PBEsol run on TaMoNiAl (#216) finished: bulk modulus = 199 GPa
HSE06 run on TaNbWMo (F-43m) finished: bulk modulus = 252 GPa
r²SCAN run on Y2Mg3Si2 (#12) finished: bulk modulus = 65 GPa
GFN1-xTB (tight binding) run on ZrGeSi4N8 (#82) (remark: doubtful: the cell is unstable against strain in DFT) finished: bulk modulus = 178 GPa